Calculated properties

DFT (r2SCAN) gives Mg3Ga3Al (Imm2) a bulk modulus B_0 of 51 GPa.